First-principles data

When a near-interface O vacancy complexed with 2 H atoms for SiO2 on the polar faces of GaN (0.7 Å into amorphous SiO2 from interface 1 (Ga face, (0001), of GaN)) is calculated with HISS (remark: one site in one model; a metastable level in HSE06; the passivant doesn't stay bonded at the defect; the same calculation in HSE06 missed its lab check), the thermodynamic charge transition level ε(+4/+3) referenced to the GaN valence band maximum is 2.31 eV.
When C on Ga's site with added H near the interface of Si3N4 on the polar faces of GaN (at a depth of 5.7 Å in GaN, measured from interface 1 between its Ga face (0001) and Si3N4) is calculated with DFT-r2SCAN (remark: one site in one model; a metastable level in HSE06; the passivant doesn't stay bonded at the defect; the same calculation in HSE06 missed its lab check), the thermodynamic charge transition level ε(+2/+1) referenced to the GaN valence band maximum is 1.77 eV and the thermodynamic charge transition level ε(+1/0) referenced to the GaN valence band maximum is 1.60 eV.
We ran TASK on the F-decorated V_N near the interface between Al2SiO5 and GaN(0001) (at a depth of 1.5 Å in GaN, measured from interface 1 between its Ga face (0001) and Al2SiO5) (remark: one site in one model; its depth differs with its charge; the same calculation in HSE06 missed its lab check) and found that its thermodynamic charge transition level ε(+2/0) referenced to the GaN valence band maximum is 1.80 eV.